{"compound": "cubic AlNi2Mg", "space_group": "Fm-3m", "system": "neutral interstitial C (C_{i}), supercell size: 32 atoms", "method": "r2SCAN", "largest host-atom relaxation distance [Å]": 0.288}
{"compound": "orthorhombic FeTiH", "space_group": "Pmma", "method": "r²SCAN+rVV10", "remark": "doubtful: the cells may be in different spin or electronic states, so their differences needn't come from the stated change", "density of states N(E) averaged over approximately EF ± 0.4 eV [states/eV per atom]": 0.536}
{"compound": "orthorhombic Ti5GeSi2", "space_group": "Ama2", "system": "neutral antisite Ti on the Ge sublattice (Ti_{Ge}), supercell size: 32 atoms", "method": "optB88-vdW", "density of states N(E) averaged over approximately EF ± 0.4 eV [states/eV per atom]": 0.828}
{"compound": "monoclinic Co8NbTi3", "space_group": "Cm", "method": "r2SCAN", "density of states N(E) averaged over approximately EF ± 0.4 eV [states/eV per atom]": 1.335}
{"compound": "Au6Ag2In", "space_group": "C2/m", "system": "(100) surface, 8.7 Å film", "method": "LDA", "WF [eV]": 4.97}
{"compound": "Zn3V2O8", "space_group": "Cmce", "system": "Bi substituting for V, 1 in 4", "method": "r²SCAN+D3(BJ)", "substitutional energy [eV]": 6.81}
{"compound": "cubic Ag3PSe4", "space_group": "P-43n", "method": "r2SCAN", "calculated largest energy gap near the Fermi level [eV]": 0.411, "calculated electronic gap between occupied and empty levels [eV]": 0.411}
{"compound": "tetragonal Co2LaBP", "space_group": "I4mm", "method": "AM05", "density of states N(E) averaged over approximately EF ± 0.4 eV [states/eV per atom]": 0.632}
{"compound": "orthorhombic PtV2", "space_group": "Fmmm", "system": "(001)-oriented surface, film thickness 5.9 Å", "method": "r2SCAN", "specific surface energy [J/m²]": 3.44}
{"compound": "trigonal MgBa2F6", "space_group": "P-3m1", "method": "HSE06", "unit cell dimension a [Å]": 5.777, "c [Å]": 4.500, "volumetric mass density [g/cm3]": 5.273, "average nearest-neighbor distance ⟨dNN⟩ [Å]": 2.164, "shortest interatomic distance d_min [Å]": 1.988}
{"compound": "tetragonal ZnNiTi4", "space_group": "P4/mmm", "system": "(110)-oriented surface, film thickness 6.3 Å", "method": "r2SCAN", "calculated VBM–CBM gap [eV]": 0.00}
{"compound": "monoclinic MnS6F2", "space_group": "C2/m", "system": "free-standing 2D crystal, 1-layer", "method": "LDA", "remark": "not the ground state", "electron affinity (EA) [eV]": 4.21}